Computed values

| Crystal | Space group | Case | Theory | Remark | Result |
|---|---|---|---|---|---|
| the reaction Mo((CH3)3CN)2(N(CH3)2)2* → Mo((CH3)3CN)2(CH3NCH2)(N(CH3)2)* + H* on Si-terminated tetragonal MoSi2(112) precovered with 4.8 CH3 per nm² | - | 1.65 nm² cell | rev-vdW-DF2 | the barrier may be too high, as the path starts above the reactants' lowest state; the surface itself rearranges; the layer rearranges into a higher form than its reference, and a lower one may exist | breaking C-H bond distance at the TS 2.29 Å; rigid-slab imaginary frequency at the first-order saddle point, given as a positive number 95 cm-1; net atomic Bader charges summed over the adsorbate in the transition state -0.09 e; ΔE_ZPE‡ for the forward reaction -0.09 eV |
| water-only wet etch step on an oxidized Hf nitride surface (cluster Hf(OH)3-NHHf(OH)3, Hf-N bond hydrolyzed) | - | neat H₂O, hydrolytic route, 3 added explicit H₂O | ωB97M-V/SMD//B3LYP-D4 | this method missed its lab check; the change with temperature is unreliable; the metal has fewer neighbors than in many solids, so may react far more easily than its film; the metal may hold too few waters; ωB97M-V's barriers on metals are below measured ones; forms with a further bridge, which can be much lower, were left out | effective activation Gibbs energy at 80 °C (maximum rise above the lowest preceding minimum, reactants included) 70.7 kJ/mol; common logarithm of the transition-state theory (TST) rate per bond per second in pure water at 80 °C 2.4; effective activation Gibbs energy at 160 °C (maximum rise above the lowest preceding minimum, reactants included) 73.8 kJ/mol; common logarithm of the transition-state theory (TST) rate per bond per second in pure water at 160 °C 4.1 |
| α-cristobalite SiO2(101) with 4.9 single silanols per nm² | - | C atom (in C6H18ClGaSbSi2; bonded to 3 H and Si; one of 6 alike) of the adsorbed product of the step O-GaCl2* + Sb(SiMe3)3 → O-GaCl(Sb(SiMe3)2)* + SiMe3Cl (earlier: GaCl3 monomer binds at O-H and loses Cl as HCl), coverage 0.61 per nm² | PBEsol ΔSCF on r²SCAN+rVV10 geometries | its lab check passed, but had no case like this; the product may have lower forms; less sure, as electrons probably drifted into a level that the hole pulls down | EB(C 1s) (adsorbate-free surface E_vac = 0, calibrated to one experimental line) 289.66 eV |
| TiB2 | P6/mmm | Be on B's site | PBEsol on r²SCAN geometries | not checked against measurements; may not be converged with the cell's size | defect formation energy of dissolved Be, chemical potentials fixed by bulk Be and bulk B 1.40 eV |